crystal	system	theory	remark	result
amorphous 2:2:1 indium-gallium-zinc oxide	O atom (neighbours Ga at 1.81 Å (which has 4 O), Ga at 1.92 Å (5 O), In at 2.18 Å (6 O)), defect-free, melt-quenched sample 1	r2SCAN	not checked against measurements; a learned potential made the glass	O 1s BE shift (initial state only) vs. mean O BE of the defect-free film 0.07 eV
amorphous 1:1:2 indium-gallium-zinc oxide	O atom (neighbours Ga at 1.86 Å (which has 4 O), Zn at 1.93 Å (4 O), In at 2.08 Å (4 O); 2.6 Å from the defect) at interstitial H (charge -1; as H on metal; nearest metals Zn at 1.7 Å, In at 1.9 Å, Ga at 2.9 Å, Zn at 3.4 Å and Zn at 3.5 Å)	r2SCAN	not checked against measurements; a learned potential made the glass; usually not the lowest form at this charge; without the cell's charged background, about 0.2 eV higher per unit of positive charge; with the core hole its sign may differ	O 1s BE shift (initial state only) vs. mean O BE of the defect-free film 0.08 eV; ΔE_B(O 1s, initial state) with respect to the same site in the defect-free cell -0.72 eV